{"formula": "NiSi", "sg": "Pnma", "case": "boron interstitial migration, along [001], the slowest diffusion direction", "xc": "r2SCAN+rVV10 + harmonic transition-state theory on rescaled r2SCAN geometries and vibrations", "remark": "not checked against measurements; the barrier for three-dimensional diffusion is at rougher settings; one hop wasn't confirmed by a DFT saddle, so a barrier may be higher; most of the impurity would be trapped at vacancies, so a measured diffusivity would be lower", "log10 of the diffusion coefficient in m²/s at 100 °C": -21.3, "log10 of the diffusion coefficient in m²/s at 400 °C": -14.6, "log10 of the diffusion coefficient in m²/s at 800 °C": -11.5, "apparent activation energy of the diffusion coefficient at 400 °C [eV]": 1.11, "log10 D0 (D0 in m²/s, T = 400 °C)": -6.2}
{"formula": "TaN", "sg": "P-62m", "case": "P migration by the interstitial mechanism, at rest P takes a site of N and pushes that atom out, in the fastest direction, along [001]", "xc": "r2SCAN + harmonic transition-state theory", "remark": "not checked against measurements; the small cell strains the interstitial, raising its energy; the small cell strains the saddle, raising its energy; one saddle of the network is mostly a move of host atoms, with an assumed prefactor; a lower path may have been missed; most of the impurity would be trapped at vacancies, so a measured diffusivity would be lower", "log10 of the diffusion coefficient in m²/s at 100 °C": -71.5, "log10 of the diffusion coefficient in m²/s at 400 °C": -42.9, "log10 of the diffusion coefficient in m²/s at 800 °C": -29.7, "apparent activation energy of the diffusion coefficient at 400 °C [eV]": 4.74, "log10 D0 (D0 in m²/s, T = 400 °C)": -7.4}
{"formula": "an extra N atom in amorphous Ru80P20", "case": "mean over cells, no tunneling", "xc": "r2SCAN + harmonic transition-state theory", "remark": "not checked against measurements; for H in metallic glasses such barriers are mostly above the measured ones; a learned potential made the glass; may be off by several orders of magnitude", "log₁₀ D (D in m²/s) at 25 °C": -29.0, "log₁₀ D (D in m²/s) at 100 °C": -24.5, "log₁₀ D (D in m²/s) at 400 °C": -16.6}
{"formula": "IrSi", "sg": "Pnma", "case": "phosphorus interstitial migration, P on the Si site with that atom kicked out in the ground state, along the fastest diffusion direction, [010]", "xc": "RPBE + harmonic transition-state theory on rescaled r2SCAN geometries and vibrations", "remark": "not checked against measurements; the lowest interstitial has a host atom off its site, which may take a high barrier to reach; in the undisturbed crystal it would dissolve less, bind to vacancies more strongly and perhaps move faster; one saddle of the network is mostly a move of host atoms, with an assumed prefactor; one hop wasn't confirmed by a DFT saddle, so a barrier may be higher; most of the impurity would be trapped at vacancies, so a measured diffusivity would be lower", "log10 of the diffusion coefficient in m²/s at 100 °C": -21.5, "log10 of the diffusion coefficient in m²/s at 400 °C": -15.1, "log10 of the diffusion coefficient in m²/s at 800 °C": -12.2, "apparent activation energy of the diffusion coefficient at 400 °C [eV]": 1.05, "log10 D0 (D0 in m²/s, T = 400 °C)": -7.3}
{"formula": "Nb4N3", "sg": "I4/mmm", "case": "H migration by the interstitial mechanism, no tunneling, in the fastest direction, within the (001) plane", "xc": "r2SCAN+rVV10 + harmonic transition-state theory on rescaled r2SCAN geometries and vibrations", "remark": "not checked against measurements; a lower path may have been missed", "log10 of the diffusion coefficient in m²/s at 100 °C": -52.1, "log10 of the diffusion coefficient in m²/s at 400 °C": -31.0, "log10 of the diffusion coefficient in m²/s at 800 °C": -21.3, "apparent activation energy of the diffusion coefficient at 400 °C [eV]": 3.49, "log10 D0 (D0 in m²/s, T = 400 °C)": -4.9}
{"formula": "RuAl", "sg": "Pm-3m", "case": "I migration by the interstitial mechanism, at rest I takes a site of Al and pushes that atom out", "xc": "r2SCAN+rVV10 + harmonic transition-state theory on rescaled r2SCAN geometries and vibrations", "remark": "not checked against measurements; the lowest interstitial has a host atom off its site, which may take a high barrier to reach; the small cell strains the interstitial, raising its energy; the small cell strains the saddle, raising its energy; most of the impurity would be trapped at vacancies, so a measured diffusivity would be lower; reaching this path from the most stable site may cost more", "log10 of the diffusion coefficient in m²/s at 100 °C": -30.1, "log10 of the diffusion coefficient in m²/s at 400 °C": -19.9, "log10 of the diffusion coefficient in m²/s at 800 °C": -15.2, "apparent activation energy of the diffusion coefficient at 400 °C [eV]": 1.69, "log10 D0 (D0 in m²/s, T = 400 °C)": -7.3}
{"formula": "WN", "sg": "Pm-3m", "case": "Cl migration by the interstitial mechanism, at rest Cl takes a site of N and pushes that atom out", "xc": "r2SCAN + harmonic transition-state theory", "remark": "not checked against measurements; the lowest interstitial has a host atom off its site, which may take a high barrier to reach; in the undisturbed crystal it would dissolve less, bind to vacancies much more strongly and perhaps move faster; one saddle of the network is mostly a move of host atoms, with an assumed prefactor; a lower path may have been missed", "log10 of the diffusion coefficient in m²/s at 100 °C": -85.2, "log10 of the diffusion coefficient in m²/s at 400 °C": -50.8, "log10 of the diffusion coefficient in m²/s at 800 °C": -34.8, "apparent activation energy of the diffusion coefficient at 400 °C [eV]": 5.72, "log10 D0 (D0 in m²/s, T = 400 °C)": -8.0}
{"formula": "Ta4N5", "sg": "I4/m", "case": "C migration by the interstitial mechanism, on the way C takes a site of N and pushes that atom out, in the fastest direction, along [001]", "xc": "PBEsol + harmonic transition-state theory on rescaled r2SCAN geometries and vibrations", "remark": "not checked against measurements; most of the impurity would be trapped at vacancies, so a measured diffusivity would be lower", "log10 of the diffusion coefficient in m²/s at 100 °C": -44.6, "log10 of the diffusion coefficient in m²/s at 400 °C": -27.1, "log10 of the diffusion coefficient in m²/s at 800 °C": -19.1, "apparent activation energy of the diffusion coefficient at 400 °C [eV]": 2.89, "log10 D0 (D0 in m²/s, T = 400 °C)": -5.5}
{"formula": "an extra H atom in amorphous W64B20N16", "case": "mean over cells, no tunneling", "xc": "RPBE + harmonic transition-state theory on rescaled r2SCAN geometries and vibrations", "remark": "not checked against measurements; for H in metallic glasses such barriers are mostly above the measured ones; a learned potential made the glass; may be off by several orders of magnitude", "log₁₀ D (D in m²/s) at 25 °C": -21.0, "log₁₀ D (D in m²/s) at 100 °C": -18.1, "log₁₀ D (D in m²/s) at 400 °C": -12.9}
{"formula": "NbAl₃", "sg": "I4/mmm", "case": "boron interstitial migration, along the axis of easiest diffusion, little anisotropy", "xc": "r2SCAN+rVV10 + harmonic transition-state theory on rescaled r2SCAN geometries and vibrations", "remark": "not checked against measurements", "log10 of the diffusion coefficient in m²/s at 100 °C": -36.9, "log10 of the diffusion coefficient in m²/s at 400 °C": -23.0, "log10 of the diffusion coefficient in m²/s at 800 °C": -16.3, "apparent activation energy of the diffusion coefficient at 400 °C [eV]": 2.32, "log10 D0 (D0 in m²/s, T = 400 °C)": -5.6}
{"formula": "Ti₂AlN", "sg": "P6₃/mmc", "case": "boron interstitial migration, along the fastest diffusion direction, in the (001) plane", "xc": "RPBE + harmonic transition-state theory on rescaled r2SCAN geometries and vibrations", "remark": "not checked against measurements", "log10 of the diffusion coefficient in m²/s at 100 °C": -19.4, "log10 of the diffusion coefficient in m²/s at 400 °C": -13.7, "log10 of the diffusion coefficient in m²/s at 800 °C": -11.1, "apparent activation energy of the diffusion coefficient at 400 °C [eV]": 0.95, "log10 D0 (D0 in m²/s, T = 400 °C)": -6.6}
{"formula": "Al₃Sc", "sg": "Pm3̄m", "case": "bromine interstitial migration, in its equilibrium configuration Br kicks out a host Al atom and occupies its site", "xc": "RPBE + harmonic transition-state theory on rescaled r2SCAN geometries and vibrations", "remark": "not checked against measurements; the small cell strains the saddle, raising its energy; most of the impurity would be trapped at vacancies, so a measured diffusivity would be lower", "log10 of the diffusion coefficient in m²/s at 100 °C": -26.0, "log10 of the diffusion coefficient in m²/s at 400 °C": -17.8, "log10 of the diffusion coefficient in m²/s at 800 °C": -14.0, "apparent activation energy of the diffusion coefficient at 400 °C [eV]": 1.37, "log10 D0 (D0 in m²/s, T = 400 °C)": -7.5}
{"formula": "single Cl atom inserted into amorphous Al₆₀Ti₄₀", "case": "averaged over structural models, excluding tunneling", "xc": "RPBE + harmonic transition-state theory on rescaled r2SCAN geometries and vibrations", "remark": "not checked against measurements; a site's energy may be too low, if the glass itself settled; a most stable site has a host atom moved to another place, and a lower one may have been missed; the glass itself settled at a site, which makes this unsure; the chain of hops may not join up in DFT; mostly host atoms move at a saddle, so the prefactor is poor; for H in metallic glasses such barriers are mostly above the measured ones; a learned potential made the glass; may be off by several orders of magnitude", "log₁₀ D (D in m²/s) at 25 °C": -38.9, "log₁₀ D (D in m²/s) at 100 °C": -32.5, "log₁₀ D (D in m²/s) at 400 °C": -21.1}
{"formula": "an extra O atom in amorphous Ni50Zr50", "case": "mean over cells, no tunneling", "xc": "RPBE + harmonic transition-state theory on rescaled r2SCAN geometries and vibrations", "remark": "not checked against measurements; a site's energy may be too low, if the glass itself settled; a most stable site has a host atom moved to another place, and a lower one may have been missed; for H in metallic glasses such barriers are mostly above the measured ones; a learned potential made the glass; may be off by several orders of magnitude", "log₁₀ D (D in m²/s) at 25 °C": -33.3, "log₁₀ D (D in m²/s) at 100 °C": -28.0, "log₁₀ D (D in m²/s) at 400 °C": -18.4}
{"formula": "WC", "sg": "P6̄m2", "case": "fluorine interstitial migration, via kick-out of C by F, along the slowest diffusion direction, in the (001) plane", "xc": "r2SCAN + harmonic transition-state theory", "remark": "not checked against measurements; a lower path may have been missed; most of the impurity would be trapped at vacancies, so a measured diffusivity would be lower", "log10 of the diffusion coefficient in m²/s at 100 °C": -54.7, "log10 of the diffusion coefficient in m²/s at 400 °C": -32.9, "log10 of the diffusion coefficient in m²/s at 800 °C": -22.7, "apparent activation energy of the diffusion coefficient at 400 °C [eV]": 3.63, "log10 D0 (D0 in m²/s, T = 400 °C)": -5.7}
{"formula": "Ti₅Si₃", "sg": "P6₃/mcm", "case": "sulfur interstitial migration, along the slowest direction, in the (001) plane", "xc": "r2SCAN+rVV10 + harmonic transition-state theory on rescaled r2SCAN geometries and vibrations", "remark": "not checked against measurements; a lower path may have been missed", "log10 of the diffusion coefficient in m²/s at 100 °C": -90.2, "log10 of the diffusion coefficient in m²/s at 400 °C": -52.1, "log10 of the diffusion coefficient in m²/s at 800 °C": -34.5, "apparent activation energy of the diffusion coefficient at 400 °C [eV]": 6.33, "log10 D0 (D0 in m²/s, T = 400 °C)": -4.7}